Computed values

Task: estimate the PBEsol on HSE06 geometries result for the tantalum–oxygen complex (Ta_Zr–Oᵢ) in m-ZrO₂ (charge 0, spin 1/2, about C1 symmetry, nucleus: Ta with 7 O at 1.94 to 2.31 Å, part of the defect, 3.73 Å from the atom with the most spin) (remark: transition-metal guests' couplings missed their lab check; this charge is never the stable one; the isotropic part lacks core polarization).
Answer: A_dip(¹⁸¹Ta) (A∥ = A_iso + 2A_dip) -0.25 MHz